First-principles data

Crystal  Case  Theory  Remark  TS energy shift, covered minus clean surface, gas-referenced [eV]
the reaction Ru(acac)3* → Ru(CH3C(O)CHC(CH2)O)(acac)2* + H* on Ru(0001) precovered with 5.0 H per nm²  1.59 nm² cell, acac: acetylacetonate  RPBE//rev-vdW-DF2  the search may have missed a lower arrangement of the layer  0.32